compound  space group  functional  result
MgZrCuZn  F-43m, cubic  r²SCAN  minimum magnesium–copper bond distance d_min 2.79 angstrom; minimum magnesium–zinc bond distance d_min 2.79 angstrom; minimum zirconium–copper bond distance d_min 2.79 angstrom
BaSr6Bi3Fe3O16  I4mm  r²SCAN+U  minimum iron–oxygen bond distance d_min 1.91 angstrom; minimum bismuth–oxygen bond distance d_min 2.00 angstrom; minimum strontium–oxygen bond distance d_min 2.49 angstrom; minimum barium–oxygen bond distance d_min 2.62 angstrom
CsSmSe2  R-3m  r²SCAN+rVV10  minimum samarium–selenium bond distance d_min 2.94 angstrom; minimum cesium–selenium bond distance d_min 3.58 angstrom
CuPtSbO6  C2/c, monoclinic  r²SCAN+U  minimum platinum–oxygen bond distance d_min 1.95 angstrom; minimum copper–oxygen bond distance d_min 1.98 angstrom; minimum antimony–oxygen bond distance d_min 1.98 angstrom
CsAlTiO4  Imm2, orthorhombic  r²SCAN  minimum aluminum–oxygen bond distance d_min 1.70 angstrom; minimum titanium–oxygen bond distance d_min 1.79 angstrom; minimum cesium–oxygen bond distance d_min 3.19 angstrom
Ca2Te3O8  C2/c, monoclinic  r²SCAN  minimum tellurium–oxygen bond distance d_min 1.85 angstrom; minimum calcium–oxygen bond distance d_min 2.26 angstrom
Ba3Ga2Al2  Immm, orthorhombic  r²SCAN  minimum gallium–aluminum bond distance d_min 2.59 angstrom; minimum barium–aluminum bond distance d_min 3.52 angstrom; minimum barium–gallium bond distance d_min 3.61 angstrom
YIrZn  Pnma  r²SCAN  minimum iridium–zinc bond distance d_min 2.60 angstrom; minimum yttrium–iridium bond distance d_min 2.91 angstrom
Rb3CeSc2S6  C2/m, monoclinic  r²SCAN+rVV10  minimum scandium–sulfur bond distance d_min 2.64 angstrom; minimum cerium–sulfur bond distance d_min 2.83 angstrom; minimum rubidium–sulfur bond distance d_min 3.19 angstrom
CaLaIn2  P4/mmm, tetragonal  r²SCAN  minimum calcium–indium bond distance d_min 3.31 angstrom; minimum lanthanum–indium bond distance d_min 3.44 angstrom
RbW3Cl9  P-3  r²SCAN+U  minimum tungsten–chlorine bond distance d_min 2.42 angstrom; minimum rubidium–chlorine bond distance d_min 3.42 angstrom
Ba2CeInSe5  Cmc21, orthorhombic  r²SCAN+rVV10  minimum indium–selenium bond distance d_min 2.53 angstrom; minimum cerium–selenium bond distance d_min 2.87 angstrom; minimum barium–selenium bond distance d_min 3.28 angstrom
CoP3O9  P212121, orthorhombic  r²SCAN+U  minimum phosphorus–oxygen bond distance d_min 1.48 angstrom; minimum cobalt–oxygen bond distance d_min 1.92 angstrom
Ag2Au3Zn2  Immm, orthorhombic  r²SCAN  minimum silver–zinc bond distance d_min 2.66 angstrom; minimum gold–zinc bond distance d_min 2.70 angstrom; minimum Au–Au interatomic distance 2.86 angstrom
Ca5Ge3O  I4/mcm, tetragonal  r²SCAN  minimum calcium–oxygen bond distance d_min 2.19 angstrom; minimum Ge–Ge interatomic distance 2.48 angstrom; minimum calcium–germanium bond distance d_min 3.13 angstrom
NdCoAl4  Pmma, orthorhombic  r²SCAN  minimum cobalt–aluminum bond distance d_min 2.28 angstrom; minimum neodymium–cobalt bond distance d_min 2.97 angstrom
Sr3Pd4Sn4  Immm, orthorhombic  r²SCAN  minimum palladium–tin bond distance d_min 2.64 angstrom; minimum strontium–tin bond distance d_min 3.45 angstrom; minimum strontium–palladium bond distance d_min 3.50 angstrom
Fe  Fd-3m, cubic  r²SCAN  minimum Fe–Fe interatomic distance 2.35 angstrom
RbSrMoF6  Imma, orthorhombic  r²SCAN+U  minimum molybdenum–fluorine bond distance d_min 2.04 angstrom; minimum strontium–fluorine bond distance d_min 2.37 angstrom; minimum rubidium–fluorine bond distance d_min 3.01 angstrom
MgPd12Ag3  P4/mmm, tetragonal  r²SCAN  minimum magnesium–palladium bond distance d_min 2.76 angstrom; minimum Pd–Pd interatomic distance 2.76 angstrom; minimum palladium–silver bond distance d_min 2.79 angstrom
Y4Se3S  Pm-3m, cubic  r²SCAN  minimum yttrium–sulfur bond distance d_min 2.85 angstrom; minimum yttrium–selenium bond distance d_min 2.85 angstrom
Y3CuGa2Al3  P-62m, hexagonal  r²SCAN  minimum copper–aluminum bond distance d_min 2.68 angstrom; minimum gallium–aluminum bond distance d_min 2.73 angstrom; minimum yttrium–copper bond distance d_min 2.85 angstrom
Sc5Ta  Amm2, orthorhombic  r²SCAN  minimum Sc–Sc interatomic distance 3.09 angstrom; minimum scandium–tantalum bond distance d_min 3.09 angstrom
Au7Al5  C2/m  r²SCAN  minimum gold–aluminum bond distance d_min 2.55 angstrom
SrSn5Cl12  C2/m, monoclinic  r²SCAN+rVV10  minimum tin–chlorine bond distance d_min 2.85 angstrom; minimum strontium–chlorine bond distance d_min 2.89 angstrom
CsNpSbO6  Imma, orthorhombic  r²SCAN+U  minimum antimony–oxygen bond distance d_min 1.96 angstrom; minimum neptunium–oxygen bond distance d_min 2.04 angstrom; minimum cesium–oxygen bond distance d_min 3.20 angstrom
MoF4  P42/mnm, tetragonal  r²SCAN+U+rVV10  minimum molybdenum–fluorine bond distance d_min 1.84 angstrom
Na2TlIrF8  Cmmm, orthorhombic  r²SCAN  minimum iridium–fluorine bond distance d_min 1.99 angstrom; minimum thallium–fluorine bond distance d_min 2.10 angstrom; minimum sodium–fluorine bond distance d_min 2.22 angstrom
SrSn4  Cmcm  r²SCAN  minimum Sn–Sn interatomic distance 2.90 angstrom; minimum strontium–tin bond distance d_min 3.46 angstrom
CuGaCr4Te8  F-43m  r²SCAN+rVV10  minimum copper–tellurium bond distance d_min 2.58 angstrom; minimum gallium–tellurium bond distance d_min 2.64 angstrom; minimum chromium–tellurium bond distance d_min 2.71 angstrom
UPdGa5  P4/mmm, tetragonal  r²SCAN  minimum palladium–gallium bond distance d_min 2.57 angstrom; minimum Ga–Ga interatomic distance 2.79 angstrom; minimum uranium–gallium bond distance d_min 2.98 angstrom
ZrTaB3  Cmcm, orthorhombic  r²SCAN  minimum B–B interatomic distance 1.83 angstrom; minimum tantalum–boron bond distance d_min 2.42 angstrom; minimum zirconium–boron bond distance d_min 2.51 angstrom